First-principles data

Q: What does PBEsol give for a (100)-oriented surface of PdNiGe2 (space group #31) (3.5 Å thick)?
A: The average DOS within approximately ±0.2 eV of the Fermi level is 0.607 states/eV per atom.

Q: What does PBE+D3(BJ) give for a substitutional Mg impurity at the Sb site (Mg(Sb)) in Sb2Te3 (space group #166) (sublattice concentration 1/14)?
A: The a is 4.246 Å, the length of lattice vector c is 29.92 Å, the ⟨d⟩ from the doped site to its 6 NNs is 2.970 Å and the ΔV/V (per-atom volumes) is -0.928 %.

Task: estimate the revTPSS result for a neutral S vacancy (V(S)) in a sheet of WS2 (supercell of 36 atoms).
Answer: conduction band minimum below the vacuum level 4.40 eV

Q: What does PBE+D3(BJ) give for a substitutional Br impurity at the S site (Br(S)) (site 3 of 4) in ZrTiSe2S2 (space group #156) (sublattice concentration 1/12)?
A: The average DOS within approximately ±0.4 eV of the Fermi level is 0.297 states/eV per atom.

Q: What does PBE give for the (100) surface of D022 TaPd3 (space group I4/mmm) (7.9 Å film)?
A: The WF is 4.68 eV.

Q: What does PBE give for As substituting for S (site 1 of 3) in HgS (space group P63mc) (1 in 18) (remark: doubtful: the moment doesn't fit the electron count, so bands are partly filled on this k-mesh)?
A: The total spin moment per cell is 0.540 μ_B and the highest spin moment of any atom is 0.068 μ_B.

Task: estimate the PBEsol result for the (100) surface of PtNiAl2 (space group P21) (14.2 Å film).
Answer: surface energy 1.80 J/m^2

Q: What does PBEsol give for neutral S on the Se site (S(Se)) in Zn4Te2SeS (space group #111) (32-atom host supercell, chemical potentials taken from the elemental phases)?
A: The formation energy E_f is -0.15 eV.

Q: What does PET-OMat-S (machine-learned potential) give for a neutral Ti vacancy (V(Ti)) (next to 3 C and 3 N) in Ti4CN3 (space group #166) (32-atom host supercell, chemical potentials taken from the elemental phases)?
A: The formation energy E_f is 5.22 eV.

Q: What does PBEsol give for a (100)-oriented surface of PtPb4 (space group #125) (10.0 Å thick)?
A: The average nearest-neighbor distance ⟨dNN⟩ is 2.773 Å, the vertical distance between the film's topmost and bottommost nuclei is 9.047 Å and the minimum interatomic distance is 2.716 Å.

Task: estimate the PBEsol result for neutral Nb on the Li site (Nb(Li)) (site 1 of 2) in Li2TaNbO6 (space group #146) (40-atom host supercell, chemical potentials taken from the elemental phases) (remark: doubtful: it includes the strain energy of another functional's geometry).
Answer: formation energy E_f 2.23 eV

Q: What does PBE give for a neutral Na vacancy (V(Na)) in ordered Na0.5K0.5Cl (space group #166) (supercell of 28 atoms)?
A: The total spin moment per cell is 0.999 μ_B and the highest spin moment of any atom is 0.049 μ_B.

Task: estimate the LDA result for a (110)-oriented surface of AgInTe2 chalcopyrite (6.7 Å thick).
Answer: surface energy 0.36 J/m^2

Task: estimate the PBE result for a neutral Sn vacancy (V(Sn)) in Nb6InSn (space group #200) (32-atom host supercell, chemical potentials taken from the elemental phases).
Answer: formation energy E_f 4.08 eV

Q: What does PBEsol give for CdBe4Au3 (space group #146)?
A: The average DOS within approximately ±0.4 eV of the Fermi level is 0.194 states/eV per atom.

Task: estimate the LDA result for neutral Si on the Ge site (Si(Ge)) (next to 1 Pb and 3 Si) in PbSiGe2 (space group #156) (32-atom host supercell, chemical potentials taken from the elemental phases) (remark: doubtful: it includes the strain energy of another functional's geometry).
Answer: formation energy E_f 0.20 eV

Q: What does PBE give for a (11-20)-oriented surface of Bi4Te2Se (space group #166) (8.8 Å thick)?
A: The WF is 3.92 eV.

Q: What does PBE+D3(BJ) give for a 2D sheet of Bi5SbTe9 (space group #8) (2 ML)?
A: The IP is 4.88 eV.

Task: estimate the PET-OMAD-S (machine-learned potential) result for a neutral Li-on-Ag antisite in Li6AgZn (space group R-3m) (32-atom cell, from the pure elements).
Answer: formation energy E_f 0.60 eV

Measurements on MgO (Fm-3m) find an ionisation energy of 6.7 eV (MIES).
Task: estimate the PW91 result for the (001) surface of MgO (space group Fm-3m) (12.6 Å film).
Answer: IP 5.28 eV

Task: estimate the PBEsol result for neutral interstitial O (O(i)) in LaB6 (space group #221) (supercell of 28 atoms).
Answer: average DOS within approximately ±0.4 eV of the Fermi level 0.141 states/eV per atom

Q: What does PBEsol give for a (11-20)-oriented surface of ordered PbSe0.2Te0.8 (space group #166) (6.8 Å thick)?
A: The surface energy is 0.51 J/m^2.

Q: What does B3LYP give for ScBiAlGaO6 (space group #146) (remark: doubtful: it includes the strain energy of another functional's geometry)?
A: The energy of mixing ΔE_mix (reference states: ScBiAl2O6 and ScBiGa2O6, both in space group R3) is 9.302 meV atom⁻¹.

Q: What does r2SCAN give for Li4Br3Cl (space group Pm-3m)?
A: The bulk modulus K is 30 GPa.

Task: estimate the PBE+D3(BJ) result for a 2D sheet of Sr2CuO2I2 (space group #139) (1 monolayer).
Answer: formation energy -1.88 eV atom⁻¹

Task: estimate the AM05 result for a neutral H vacancy in Sc2H3P3O9 (space group P63/m) (34-atom cell).
Answer: total spin moment per cell 1 μ_B and highest spin moment of any atom 0.251 μ_B

Task: estimate the PBEsol result for CuGaSeS (space group #123).
Answer: average DOS within approximately ±0.4 eV of the Fermi level 0.368 states/eV per atom and energy of mixing ΔE_mix (reference states: CuGaSe2 and CuGaS2, both in space group P4/mmm) 1.323 meV atom⁻¹

Task: estimate the PBE+D3 result for neutral S on the N site (S(N)) in In2NS (space group #166) (supercell of 28 atoms).
Answer: average DOS within approximately ±0.4 eV of the Fermi level 0.259 states/eV per atom

Task: estimate the LDA result for a neutral Te vacancy (V(Te)) (next to 2 Mg and 2 Zn) in MgZn2Te3 (space group #44) (30-atom host supercell, chemical potentials taken from the elemental phases) (remark: doubtful: it includes the strain energy of another functional's geometry).
Answer: formation energy E_f 3.46 eV

Q: What does PBE give for Sr2ZrPbO6 (space group #225) (remark: doubtful: it includes the strain energy of another functional's geometry)?
A: The formation energy is -2.39 eV atom⁻¹.

Task: estimate the PBEsol result for the (11-20) surface of Pb5S3Te2 (space group R-3m) (6.5 Å film).
Answer: average nearest-neighbor distance ⟨dNN⟩ 2.851 Å, vertical distance between the film's topmost and bottommost nuclei 4.662 Å and minimum interatomic distance 2.653 Å

Experimentally, bulk Ga2S3 (Cc) has a band gap of 3.4 eV.
Task: estimate the PBE0@PBE result for a (010)-oriented surface of monoclinic Ga2S3 (6.3 Å thick).
Answer: calculated bandgap energy 3.78 eV